TlCa2AcTe4 (P2/m); r²SCAN+rVV10; electrons per atom (filled shells, Tl 6s) 1.9; band centre from the valence band top (filled shells, Tl 6s) -4.34 eV; electrons per atom (filled shells, Tl 6p) 1.2; electrons per atom (filled shells, Ac 6d) 1.8; electrons per atom (filled shells, Ac 5f) 0.4; band centre from the valence band top (filled shells, Ac 5f) -3.10 eV
monoclinic NaNd₂IrO₆ (P2₁/c, monoclinic); r2SCAN; electrons per atom (filled shells, Nd 5d) 1.2; band centre from the valence band top (filled shells, Nd 5d) -3.90 eV; electrons per atom (filled shells, Ir 5d) 6.3; band centre from the valence band top (filled shells, Ir 5d) -4.56 eV; electrons per atom (filled shells, O 2p) 4.9; band centre from the valence band top (filled shells, O 2p) -3.45 eV
orthorhombic Ba₃SnO₄ (Pmn2₁, orthorhombic); r2SCAN; electrons per atom (filled shells, Ba 5p) 5.8; band centre from the valence band top (filled shells, Ba 5p) -12.12 eV; electrons per atom (filled shells, Sn 5s) 1.4; band centre from the valence band top (filled shells, Sn 5s) -5.02 eV; electrons per atom (filled shells, Sn 5p) 1.5; band centre from the valence band top (filled shells, Sn 5p) -2.77 eV
monoclinic Mg₂Pd₃Al₉ (C2/c, monoclinic); r2SCAN; electrons per atom (filled shells, Pd 4d) 9.3; band centre from the Fermi level (filled shells, Pd 4d) -4.70 eV; electrons per atom (filled shells, Al 3p) 2.3; band centre from the Fermi level (filled shells, Al 3p) -4.00 eV
NbRh2 (Cmmm); r2SCAN; electrons per atom (filled shells, Nb 4d) 4.0; band centre from the Fermi level (filled shells, Nb 4d) -3.28 eV; electrons per atom (filled shells, Rh 4d) 8.2; band centre from the Fermi level (filled shells, Rh 4d) -3.25 eV
Ni3Cu4Zn (C2/m); r2SCAN; electrons per atom (filled shells, Ni 3d) 8.9; band centre from the Fermi level (filled shells, Ni 3d) -1.65 eV; electrons per atom (filled shells, Cu 3d) 9.8; band centre from the Fermi level (filled shells, Cu 3d) -3.04 eV; electrons per atom (filled shells, Zn 3d) 10; band centre from the Fermi level (filled shells, Zn 3d) -7.62 eV
monoclinic La₆RuPt₂ (P2₁/c, monoclinic); r2SCAN; electrons per atom (filled shells, Pt 5d) 8.9; band centre from the Fermi level (filled shells, Pt 5d) -3.55 eV
tetragonal NaBa₄Al₂B₈O₁₈Cl₃ (P4₂nm, tetragonal); r2SCAN; electrons per atom (filled shells, O 2p) 5.0; band centre from the valence band top (filled shells, O 2p) -3.15 eV; electrons per atom (filled shells, Cl 3p) 5.8; band centre from the valence band top (filled shells, Cl 3p) -1.29 eV
monoclinic GdPaRh₂ (P2₁/m, monoclinic); r2SCAN; electrons per atom (filled shells, Gd 5d) 2.0; band centre from the Fermi level (filled shells, Gd 5d) -2.09 eV; electrons per atom (filled shells, Gd 4f) 7.0; band centre from the Fermi level (filled shells, Gd 4f) -5.24 eV; electrons per atom (filled shells, Pa 6d) 3.0; band centre from the Fermi level (filled shells, Pa 6d) -3.02 eV
monoclinic KLiPbCl₄ (P2₁/m, monoclinic); r²SCAN+rVV10; electrons per atom (filled shells, K 3p) 6.0; band centre from the valence band top (filled shells, K 3p) -11.65 eV; electrons per atom (filled shells, Pb 6s) 2.0; band centre from the valence band top (filled shells, Pb 6s) -5.80 eV; electrons per atom (filled shells, Pb 6p) 1.2; electrons per atom (filled shells, Cl 3p) 5.6
C21H30CuF6Sb (R3); r²SCAN+rVV10; electrons per atom (filled shells, Cu 3d) 9.6; band centre from the valence band top (filled shells, Cu 3d) -1.03 eV; electrons per atom (filled shells, C 2p) 2.9; band centre from the valence band top (filled shells, C 2p) -3.68 eV; electrons per atom (filled shells, Sb 5s) 0.6; band centre from the valence band top (filled shells, Sb 5s) -9.35 eV
rhombohedral CaBiTi(PO₄)₃ (R3c, rhombohedral); r2SCAN; electrons per atom (filled shells, Bi 6s) 1.8; band centre from the valence band top (filled shells, Bi 6s) -7.56 eV; electrons per atom (filled shells, Bi 6p) 1.2; band centre from the valence band top (filled shells, Bi 6p) -5.12 eV; electrons per atom (filled shells, Ti 3d) 1.9; band centre from the valence band top (filled shells, Ti 3d) -4.62 eV
Sr2Zn2Bi3 (C2/m); r²SCAN+rVV10; electrons per atom (filled shells, Zn 3d) 10; band centre from the Fermi level (filled shells, Zn 3d) -7.71 eV; electrons per atom (filled shells, Bi 6s) 1.8; band centre from the Fermi level (filled shells, Bi 6s) -11.18 eV; electrons per atom (filled shells, Bi 6p) 4.5; band centre from the Fermi level (filled shells, Bi 6p) -2.47 eV
tetragonal Sr₂Pd₄Ge₃Si (P4̄m2, tetragonal); r2SCAN; electrons per atom (filled shells, Si 3p) 3.0; band centre from the Fermi level (filled shells, Si 3p) -3.08 eV
hexagonal La₆PdSb₂ (P6̄2m, hexagonal); r²SCAN+rVV10; electrons per atom (filled shells, La 5d) 2.2; band centre from the Fermi level (filled shells, La 5d) -1.53 eV; electrons per atom (filled shells, La 4f) 0.1; band centre from the Fermi level (filled shells, La 4f) -1.33 eV; electrons per atom (filled shells, Pd 4d) 9.1; band centre from the Fermi level (filled shells, Pd 4d) -3.49 eV
monoclinic Li₂MgPdO₄ (P2/m, monoclinic); r2SCAN; electrons per atom (filled shells, Pd 4d) 7.9; band centre from the valence band top (filled shells, Pd 4d) -4.20 eV; electrons per atom (filled shells, O 2p) 5.1; band centre from the valence band top (filled shells, O 2p) -2.87 eV
LaRu2Zn2C (P4/mmm); r2SCAN; electrons per atom (filled shells, Zn 3d) 9.9; band centre from the Fermi level (filled shells, Zn 3d) -7.27 eV; electrons per atom (filled shells, C 2p) 3.1; band centre from the Fermi level (filled shells, C 2p) -4.45 eV
tetragonal strontium selenate (I4₁/amd, tetragonal); r2SCAN; electrons per atom (filled shells, Se 4p) 1.4; band centre from the valence band top (filled shells, Se 4p) -5.03 eV; electrons per atom (filled shells, O 2p) 5.0; band centre from the valence band top (filled shells, O 2p) -1.85 eV
cubic CaScAgSn (F4̄3m, cubic); r2SCAN; electrons per atom (filled shells, Sc 3d) 1.8; band centre from the Fermi level (filled shells, Sc 3d) -1.90 eV; electrons per atom (filled shells, Ag 4d) 9.8; band centre from the Fermi level (filled shells, Ag 4d) -5.31 eV; electrons per atom (filled shells, Sn 5s) 1.6; band centre from the Fermi level (filled shells, Sn 5s) -7.88 eV
monoclinic Hf₄Fe₂Ga₅ (P2/m, monoclinic); r2SCAN; electrons per atom (filled shells, Hf 5d) 3.1; band centre from the Fermi level (filled shells, Hf 5d) -2.34 eV; electrons per atom (filled shells, Fe 3d) 6.9; band centre from the Fermi level (filled shells, Fe 3d) -1.92 eV; electrons per atom (filled shells, Ga 4s) 1.1; band centre from the Fermi level (filled shells, Ga 4s) -6.69 eV
K3RhF6 (C2/m); r2SCAN; electrons per atom (filled shells, K 3p) 6.0; band centre from the valence band top (filled shells, K 3p) -12.30 eV; electrons per atom (filled shells, Rh 4d) 7.1; band centre from the valence band top (filled shells, Rh 4d) -1.76 eV; electrons per atom (filled shells, F 2p) 5.7; band centre from the valence band top (filled shells, F 2p) -4.01 eV
triclinic barium hexafluoroarsenate (P1, triclinic); r²SCAN+rVV10; electrons per atom (filled shells, Ba 5p) 6.0; band centre from the valence band top (filled shells, Ba 5p) -8.49 eV; electrons per atom (filled shells, As 4s) 0.6; band centre from the valence band top (filled shells, As 4s) -8.22 eV; electrons per atom (filled shells, As 4p) 0.9; band centre from the valence band top (filled shells, As 4p) -4.46 eV
Sc4SnTe3 (I4/mmm); r²SCAN+rVV10; electrons per atom (filled shells, Sc 3d) 1.9; band centre from the Fermi level (filled shells, Sc 3d) -2.73 eV; electrons per atom (filled shells, Sn 5s) 1.5; band centre from the Fermi level (filled shells, Sn 5s) -7.85 eV; electrons per atom (filled shells, Sn 5p) 3.4; band centre from the Fermi level (filled shells, Sn 5p) -2.20 eV
rhombohedral La₆RuRhIn₂ (R3̄, rhombohedral); r2SCAN; electrons per atom (filled shells, La 5d) 2.0; band centre from the Fermi level (filled shells, La 5d) -1.87 eV; electrons per atom (filled shells, La 4f) 0.2; band centre from the Fermi level (filled shells, La 4f) -1.78 eV; electrons per atom (filled shells, Ru 4d) 7.4; band centre from the Fermi level (filled shells, Ru 4d) -2.62 eV